First-principles data

- a-In–Ga–Zn–O with cation ratio In:Ga:Zn = 1:3:6, O atom (neighbours Zn at 1.91 Å (which has 3 O), Zn at 2.00 Å (5 O), Zn at 2.01 Å (3 O), Zn at 2.14 Å (4 O); 2.72 Å from the defect) at an O vacancy holding two H (charge 0; as two H on metals; the missing O was bonded to 1 In, 1 Ga and 2 Zn; nearest metals Ga at 1.8 Å, Zn at 1.8 Å, Zn at 2.5 Å, In at 2.9 Å and Zn at 3.5 Å): r2SCAN (remark: not checked against measurements; a learned potential made the glass; includes a lasting rearrangement of the glass; with the core hole its sign may differ) initial-state O 1s core-level binding energy shift relative to the O average in the defect-free film 0.23 eV, initial-state O 1s core-level binding energy shift relative to the same atom in the defect-free structure 0.91 eV
- OH-terminated amorphous HfO₂ (6.7 OH nm⁻²), H2 adsorbed on a full inhibitor layer of acetylacetone (enol) (bound by Hacac + OH* → C5H7O2* + H2O; 3.3 per nm²), 1.19 nm² cell, gas at 10 Pa: transition-state theory on rev-vdW-DF2//r²SCAN+rVV10 (remark: r2SCAN+rVV10 missed its lab check on layers' densities and losses; one patch of a glass that a learned potential made) log10 of the fractional coverage of physisorbed or chemisorbed intact molecules in equilibrium with the gas at 250 °C, not counting reactions -8.3
- h-BN (P63/mmc), vacancy of B next to interstitial H, at the measured lattice, charge -1, spin 1/2, about C2v symmetry, nucleus: B with 3 N at 1.41 to 1.48 Å, 1.41 Å from the atom with the most spin, mean of 2 alike: HSE06 (remark: in a test radical the isotropic part was over 25% off the all-electron value) ¹¹B Fermi contact term A_iso 8.56 MHz, ¹¹B anisotropic hyperfine constant b (A∥ = a + 2b) 5.22 MHz
- CdTe (F-43m), Ag on Cd's site at the coherent twin boundary on (111), a rotation twin, charge -1: HSE06 on r²SCAN geometries (remark: not checked against measurements) dopant segregation energy at the site closest to the fault plane, taken from the side of the polar fault with the lower dopant energy, negative values meaning segregation is favored 0.007 eV, dopant segregation energy at the most favorable site near the fault, taken from the side of the polar fault with the lower dopant energy, negative values meaning segregation is favored 0.000 eV
- 4H-silicon carbide, oxygen–nitrogen complex (O(C)–N(C)), 4H polytype, charge 0, spin 1/2, on the hexagonal site of C and the quasi-cubic site of C, about Cs symmetry, nucleus: Si with 4 C at 1.87 to 1.90 Å, 3.1 Å from the atom with the most spin, mean of 2 alike: HSE06 (remark: this charge is never the stable one; the isotropic part lacks core polarization) smallest-magnitude principal value of the ²⁹Si hyperfine tensor -37.1 MHz, middle principal silicon-29 HFC value by magnitude -37.4 MHz, ²⁹Si A-tensor eigenvalue of greatest magnitude -39.4 MHz
- diamond cubic silicon, chlorine–sulfur complex (Clᵢ–S(Si)), charge 0, spin 1/2, about Cs symmetry, nucleus: Si with 4 Si at 2.35 to 2.36 Å, 5.57 Å from the atom with the most spin: DD-PBE0 on HSE06 geometries (remark: the isotropic part lacks core polarization) isotropic hyperfine constant a(²⁹Si) -38.2 MHz, anisotropic ²⁹Si hyperfine constant b (A∥ = a + 2b) -1.80 MHz
- β-Si₃N₄(0001) slab terminated by 6.0 NH₂ and 6.0 NH per square nanometer of surface, N atom (in AlClH2N; bonded to 2 H and Al; accepting an H bond from N, donating an H bond to N) of the adsorbed product of the step N-AlMeCl* + NH3 → N-AlCl(NH2)* + CH4 (earlier: AlMe2Cl monomer binds at N-H and loses Me as CH4), coverage 0.67 per nm²: PBEsol ΔSCF on r²SCAN+rVV10 geometries (remark: not checked against measurements; the product may have lower forms) N 1s chemical shift referenced to the nitrogen atom bonded to 3 H in the free NH₃ molecule -4.48 eV
- molybdenum (Mo) (Im3̄m), step running along the [11̄0] direction on the (110) facet, unreconstructed, one layer high, from the vicinal (5 5 -2) surface with terraces 7.8 Å wide, for the Mo atom with 11 neighbours within 3.25 Å: PBEsol outward displacement from the bulk position normal to the vicinal surface -0.01 Å, mean bond strain with respect to the bulk crystal -0.9 %, occupied d-band center relative to the Fermi level -2.53 eV
- the reaction CH3C(CH2)N* → CH3C(CH)N* + H* on Si-terminated Mo3Si(110): optB88-vdW//rev-vdW-DF2 (remark: not checked against measurements) energy change of the surface reaction, each species adsorbed on its own 0.18 eV
- gas-phase reaction Zn(nBu)Cl → ZnHCl + C4H8, C4H8: 1-butene: r²SCAN-D4//PBE0-D3(BJ) (remark: not checked against measurements) reaction enthalpy ΔHr at T = 298 K 104.0 kJ/mol
- low-density a-InGaZnO₄ model with ρ = 5.53 g·cm⁻³, Zn atom (bonded to 4 O; 3.38 Å from the defect) at an O vacancy holding two H (charge +2; as one H on metal and a hydroxyl; the missing O was bonded to 2 In and 1 Zn; nearest metals In at 2.1 Å, In at 2.1 Å, Zn at 2.6 Å, Zn at 3.6 Å and Zn at 3.6 Å): HSE06 on r²SCAN geometries (remark: such values missed their lab check; a learned potential made the glass) QCC C_Q for Zn-67 -21.5 MHz
- Mo(O)H₂⁻ formation by electron attachment to gas-phase MoO₂H₂ with loss of a neutral oxygen atom: CCSD(T)//ωB97X-D3(BJ) (remark: not checked against measurements; some of this molecule's thresholds have a large triples correction; a ground state's spin is unsure; spin-contaminated) thermodynamic threshold (T = 0 K) 5.28 eV
- near-interface dangling-bond defect on a Si atom bonded to three other Si atoms, in Al₂O₃/SiO₂ on (001) silicon, 0.5 Å into the Si from interface 1, the upper (001) face of Si against SiO2: HSE06 (remark: one site in one model; one charge is only metastable; this method failed its lab check) ε_vert(+1→0) − EV(Si) 0.16 eV, E(q = 0, geometry of q = +1) − E(q = 0, relaxed geometry) 0.33 eV, mass-weighted atomic displacement on charge capture or emission, ΔQ (+1/0) 2.9 amu^½ Å
- free pair of neutral chlorine and scandium atoms, lowest electronic state found, head-on collision, by centre-of-mass energy: scalar-relativistic ωB97M-V (remark: not checked against measurements) classical turning point at 1 eV 1.664 Å, classical turning point at 3 eV 1.602 Å, classical turning point at 10 eV 1.455 Å, classical turning point at 30 eV 1.238 Å, classical turning point at 100 eV 0.947 Å, classical turning point at 300 eV 0.711 Å
- TiO₂ (amorphous), reaction Ti-O + H2O → Ti-OH + H-O of one molecule with one Ti-O bond, at one 1.92 Å bond picked as typical, with the attacked Ti bonded to 6 O, and the leaving O to 3 Ti at angles of 97° and 155° to the bond: r²SCAN on r²SCAN+rVV10 geometries (remark: the same calculation in r2SCAN+rVV10 missed its lab check on reaction energies; a learned potential made the glass; other bonds change too; the search is unsure in glasses with a metal; the attacked bond doesn't fully break) net reaction energy E_rxn (reference: molecule in vacuum and empty glass matrix, negative values favorable) 0.58 eV
- (101) surface of α-cristobalite SiO₂ with a single-silanol density of 4.9 nm⁻², C atom (bonded to 3 H and C; 1.6 Å above the adsorbate-free surface's top heavy atom; one of 2 alike) of intact adsorbed GaEt3, coverage 0.61 per nm²: PBEsol ΔSCF on r²SCAN+rVV10 geometries (remark: its lab check passed, but had no case like this) EB(C 1s) (adsorbate-free surface E_vac = 0, calibrated to one experimental line) 289.37 eV
- gas-phase reaction ZnCl(NiPr2) → ZnHCl + iPrN=CMe2: PBE0-D3(BJ) (remark: not checked against measurements) reaction enthalpy ΔHr at T = 298 K 87.7 kJ/mol, entropy change of the reaction at 298 K and 1 bar 161 J/(mol K)
- transition state of the gas-phase oxidative addition MoCp2 + H2O → MoHCp2(OH), singlet path: ωB97X-D3(BJ) absolute frequency of the imaginary mode 1333 cm^-1, net charge of the first reactant fragment from Hirshfeld population analysis 0.16 e
- gaseous PH2(SiH3), name: (silyl)phosphine: B2GP-PLYP-D3(BJ)//ωB97X-D3(BJ) (remark: not checked against measurements) IE_v 9.80 eV, IP_ad 8.87 eV
- gas-phase ion-pair formation e⁻ + InCl3(NMe3) → InCl3⁻ + NMe3⁺ + e⁻: ωB97M-V//ωB97X-D3(BJ) (remark: not checked against measurements) thermodynamic threshold (T = 0 K) 6.88 eV
- Ni(tmeda)Cl2 adsorbed on Al/Ni-terminated NiAl(110), tmeda: tetramethylethylenediamine: r²SCAN+rVV10//rev-vdW-DF2 (remark: the same calculation in rev-vdW-DF2 missed its lab check; may be bound too weakly, as this method favours another spin) ΔE_ads (negative for stable adsorption) -1.44 eV, energy of formation from Ni(s), CH₄(g), NH₃(g), HCl(g) and H₂(g) 3.63 eV
- dissociation of adsorbed CHC(C)OH into adsorbed CHC(C)O and H on Ir(211): RPBE//rev-vdW-DF2 (remark: not checked against measurements) energy change of the surface reaction, each species adsorbed on its own -0.15 eV
- HCl on GaAs(110) with OH on all top Ga sites and H on all top As sites, one per site, coverage 0.74 per nm², reacted: split into Cl (on Ga) and OH2 (with OH from the surface, unbound), 1 Cl-H bond opened: r²SCAN+rVV10 (remark: not checked against measurements; the surface is metastable, as it has a lower form) reactive chemisorption energy, gas-phase reference (negative = exothermic) -1.35 eV
- gaseous Ba(triaz)2, triaz: 1,3-diisopropyltriazenido: PBE0-D3(BJ) permanent electric dipole moment 4.52 D, energy of the highest-lying occupied molecular orbital -5.59 eV, theoretical H-L gap 4.59 eV, ZPVE 1064.7 kJ/mol, S° at T = 298 K 710 J/(mol K), calculated harmonic wavenumber of the strongest IR absorption band 1338 cm^-1